Computed values

r2SCAN gives InAl3N3As [P3m1] (remark: doubtful) an enthalpy of formation of -0.71 eV/atom.
r2SCAN predicts that Rh₂AuGe [Fm3̄m] (remark: doubtful: the cell is unstable against strain in DFT) has a C11 of 245.2 GPa, a C12 of 184.8 GPa and a C44 of -50.09 GPa.
PET-OMat-S (machine-learned potential) predicts that Ca₃Ag₂Ga [P4/mmm] has an enthalpy of formation of -0.37 eV/atom.
LDA gives VNbO₅ [P4/nmm] (remark: doubtful: it relaxed to a cell whose proportions differ from the given one's by over 8%) a V/N of 12.5 A^3/atom.